Computed values

Al2 Ca1 Ge2 Sr2 in Immm by r2SCAN -> imaginary dielectric function ε_2 (interband only) at 3 eV 13, imaginary dielectric function ε_2 (interband only) at 5 eV 5.3
Cs1 Se2 in C2/c by r²SCAN+rVV10 -> imaginary dielectric function ε_2 (interband only) at 0.5 eV 22, imaginary dielectric function ε_2 (interband only) at 0.75 eV 13, imaginary dielectric function ε_2 (interband only) at 1 eV 8.4, imaginary dielectric function ε_2 (interband only) at 1.25 eV 4.9, imaginary dielectric function ε_2 (interband only) at 1.5 eV 4.2, imaginary dielectric function ε_2 (interband only) at 2 eV 5.2
ScMgIn2 in Cmcm by r2SCAN -> imaginary dielectric function ε_2 (interband only) at 3 eV 20, imaginary dielectric function ε_2 (interband only) at 5 eV 6.4
Ca2 Co1 O4 in Immm by r²SCAN+U -> imaginary dielectric function ε_2 (interband only) at 3 eV 3.6, imaginary dielectric function ε_2 (interband only) at 5 eV 3.1
Cu1 Nb5 Ru6 in Immm by r2SCAN -> imaginary dielectric function ε_2 (interband only) at 0.5 eV 81, imaginary dielectric function ε_2 (interband only) at 0.75 eV 64, imaginary dielectric function ε_2 (interband only) at 1 eV 51, imaginary dielectric function ε_2 (interband only) at 1.25 eV 45, imaginary dielectric function ε_2 (interband only) at 1.5 eV 36, imaginary dielectric function ε_2 (interband only) at 2 eV 34
La2Au6In in P-3m1 by r2SCAN -> imaginary dielectric function ε_2 (interband only) at 0.5 eV 108, imaginary dielectric function ε_2 (interband only) at 0.75 eV 52, imaginary dielectric function ε_2 (interband only) at 1 eV 38, imaginary dielectric function ε_2 (interband only) at 1.25 eV 26, imaginary dielectric function ε_2 (interband only) at 1.5 eV 21, imaginary dielectric function ε_2 (interband only) at 2 eV 17
Ni7 Sb1 Si2 in I4/mmm by r2SCAN -> imaginary dielectric function ε_2 (interband only) at 0.5 eV 75, imaginary dielectric function ε_2 (interband only) at 0.75 eV 46, imaginary dielectric function ε_2 (interband only) at 1 eV 29, imaginary dielectric function ε_2 (interband only) at 1.25 eV 31, imaginary dielectric function ε_2 (interband only) at 1.5 eV 27, imaginary dielectric function ε_2 (interband only) at 2 eV 18
Cu1 Ge4 La2 Rh3 in P-4m2 by r2SCAN -> imaginary dielectric function ε_2 (interband only) at 3 eV 8.6, imaginary dielectric function ε_2 (interband only) at 5 eV 8.4
Mo9 Se11 in P6_3/m by r2SCAN -> imaginary dielectric function ε_2 (interband only) at 0.5 eV 28, imaginary dielectric function ε_2 (interband only) at 0.75 eV 12, imaginary dielectric function ε_2 (interband only) at 1 eV 7.3, imaginary dielectric function ε_2 (interband only) at 1.25 eV 8.3, imaginary dielectric function ε_2 (interband only) at 1.5 eV 6.9, imaginary dielectric function ε_2 (interband only) at 2 eV 8.6
Li4Pr3Ge4 in Immm by r2SCAN -> imaginary dielectric function ε_2 (interband only) at 3 eV 14, imaginary dielectric function ε_2 (interband only) at 5 eV 10
Ga1 Pt2 Sn1 in P2_1/m by r2SCAN -> imaginary dielectric function ε_2 (interband only) at 3 eV 11, imaginary dielectric function ε_2 (interband only) at 5 eV 9.7
Ga4 Ni5 V1 in P4/mmm by r2SCAN -> imaginary dielectric function ε_2 (interband only) at 0.5 eV 77, imaginary dielectric function ε_2 (interband only) at 0.75 eV 33, imaginary dielectric function ε_2 (interband only) at 1 eV 22, imaginary dielectric function ε_2 (interband only) at 1.25 eV 16, imaginary dielectric function ε_2 (interband only) at 1.5 eV 14, imaginary dielectric function ε_2 (interband only) at 2 eV 14
In3 S8 Sc3 Ti1 in R-3m by r2SCAN -> imaginary dielectric function ε_2 (interband only) at 3 eV 9.1, imaginary dielectric function ε_2 (interband only) at 5 eV 11
Mg1 Ru1 Sn1 in P4/nmm by r2SCAN -> imaginary dielectric function ε_2 (interband only) at 0.5 eV 14, imaginary dielectric function ε_2 (interband only) at 0.75 eV 17, imaginary dielectric function ε_2 (interband only) at 1 eV 27, imaginary dielectric function ε_2 (interband only) at 1.25 eV 41, imaginary dielectric function ε_2 (interband only) at 1.5 eV 25, imaginary dielectric function ε_2 (interband only) at 2 eV 16
ScTiRh in P4/nmm by r2SCAN -> imaginary dielectric function ε_2 (interband only) at 0.5 eV 74, imaginary dielectric function ε_2 (interband only) at 0.75 eV 49, imaginary dielectric function ε_2 (interband only) at 1 eV 42, imaginary dielectric function ε_2 (interband only) at 1.25 eV 31, imaginary dielectric function ε_2 (interband only) at 1.5 eV 28, imaginary dielectric function ε_2 (interband only) at 2 eV 27
TbAuSn in P63mc by r2SCAN -> imaginary dielectric function ε_2 (interband only) at 0.5 eV 0.82, imaginary dielectric function ε_2 (interband only) at 0.75 eV 7.1, imaginary dielectric function ε_2 (interband only) at 1 eV 21, imaginary dielectric function ε_2 (interband only) at 1.25 eV 15, imaginary dielectric function ε_2 (interband only) at 1.5 eV 14, imaginary dielectric function ε_2 (interband only) at 2 eV 31
PtAu2In2Bi2 in C2/m by r²SCAN+rVV10 -> imaginary dielectric function ε_2 (interband only) at 3 eV 12, imaginary dielectric function ε_2 (interband only) at 5 eV 5.0
LaZrPt in P4/nmm by r2SCAN -> imaginary dielectric function ε_2 (interband only) at 0.5 eV 24, imaginary dielectric function ε_2 (interband only) at 0.75 eV 15, imaginary dielectric function ε_2 (interband only) at 1 eV 16, imaginary dielectric function ε_2 (interband only) at 1.25 eV 22, imaginary dielectric function ε_2 (interband only) at 1.5 eV 23, imaginary dielectric function ε_2 (interband only) at 2 eV 19
Ge1 Nb3 Ru4 in R-3m by r2SCAN -> imaginary dielectric function ε_2 (interband only) at 0.5 eV 65, imaginary dielectric function ε_2 (interband only) at 0.75 eV 54, imaginary dielectric function ε_2 (interband only) at 1 eV 36, imaginary dielectric function ε_2 (interband only) at 1.25 eV 33, imaginary dielectric function ε_2 (interband only) at 1.5 eV 31, imaginary dielectric function ε_2 (interband only) at 2 eV 36
Bi3S4 in R-3m by r²SCAN+rVV10 -> imaginary dielectric function ε_2 (interband only) at 0.5 eV 54, imaginary dielectric function ε_2 (interband only) at 0.75 eV 15, imaginary dielectric function ε_2 (interband only) at 1 eV 11, imaginary dielectric function ε_2 (interband only) at 1.25 eV 9.9, imaginary dielectric function ε_2 (interband only) at 1.5 eV 7.0, imaginary dielectric function ε_2 (interband only) at 2 eV 4.5
Mg1 Ti1 Zr2 in P4/mmm by r2SCAN -> imaginary dielectric function ε_2 (interband only) at 3 eV 13, imaginary dielectric function ε_2 (interband only) at 5 eV 6.4
Ag2 O3 Sr1 in Pmmn by r2SCAN -> imaginary dielectric function ε_2 (interband only) at 0.5 eV 1.3, imaginary dielectric function ε_2 (interband only) at 0.75 eV 0.04, imaginary dielectric function ε_2 (interband only) at 1 eV 0.00, imaginary dielectric function ε_2 (interband only) at 1.25 eV 0.01, imaginary dielectric function ε_2 (interband only) at 1.5 eV 0.40, imaginary dielectric function ε_2 (interband only) at 2 eV 3.6
Gd1 Ni1 Sn1 in Pnma by r2SCAN -> imaginary dielectric function ε_2 (interband only) at 3 eV 12, imaginary dielectric function ε_2 (interband only) at 5 eV 8.7
Al14 Mg13 in Im-3m by r2SCAN -> imaginary dielectric function ε_2 (interband only) at 3 eV 4.7, imaginary dielectric function ε_2 (interband only) at 5 eV 1.0